First-principles data

Formula; Symmetry; Case; Theory; Remark; Calculated band gap [eV]
HfSi2N4; Cc, no. 9; -; r2SCAN; -; 2.29
NiBrI; -; isolated sheet; HSE06; -; 2.33
Zn2HgSeTe2; Imm2, no. 44; -; mBJ; -; 1.28
tetragonal perovskite lead titanate; -; -; SCAN; doubtful: it relaxed to a cell whose proportions differ from the given one's by over 8%; 2.03